[PET-MAD corrected by r2SCAN, by classical dynamics at 300 K] BaLa2O5Pt [P4/mbm, no. 127]: α_L(300 K) from MD with a DFT-corrected MLIP = 13.5 ppm/K
[PBE] CsInO2 [I-42d, no. 122]: calculated band-gap energy = 1.89 eV
[r2SCANh] aluminum phosphide [Pbca, no. 61]: formation enthalpy = -0.69 eV/atom [expt.: AlP (F-43m): formation enthalpy = -166.5 kJ/mol (single crystal, 298 K)]
[r2SCAN+rVV10] H6KRbV2 [P-6m2, no. 187]: mass per unit volume = 2.58 g/cc, cohesive energy = 2.90 eV/atom
[r2SCAN+rVV10] C8F15N3Si6 [P3, no. 143]: formation enthalpy = -2.21 eV/atom
[r2SCAN+rVV10] Ni2S6Ta9 [P-62m, no. 189]: mass per unit volume = 10.78 g/cc, signed distance to the hull of all other phases (positive above) = -18 meV atom⁻¹, cohesive energy = 6.93 eV/atom, Fermi-level density of states = 0.33 per eV per atom
[PBE force theorem, mean field] Ni2O3Pd [P-3m1, no. 164], transition: Néel: Néel point from molecular-field theory with force-theorem exchange constants = 758 K
[r²SCAN] C12ClF5Pb3 [P1, no. 1]: atomic volume = 14.0 Å^3/atom
[r²SCAN] AcLuS3 [Cmcm, no. 63]: atomic volume = 24.8 Å^3/atom
[r²SCAN] LiTl4Cl5 [P4/m]: atomic volume = 27.5 Å^3/atom
[r²SCAN] ScVAl4 [F-43m], no spin: bulk modulus B = 113 GPa
[r²SCAN] Mg3Th2Y [P-3m1, no. 164]: magnetic moment per atom = 0.00 μ_B/atom